Calculated properties

formula; symmetry; functional; result
Zn3Ti2Sc3; Immm; DFT-r2SCAN; "Sc 3d PDOS at E_F (states/eV/Sc atom) 1.06; Ti 3d PDOS at E_F (states/eV/Ti atom) 1.03; Zn 3d PDOS at E_F (states/eV/Zn atom) 0.018"
CuPt2Mn; I4/mmm; DFT-r2SCAN; "optical dielectric constant (real part, 633 nm) -1.2; Im(ε) at 633 nm 21"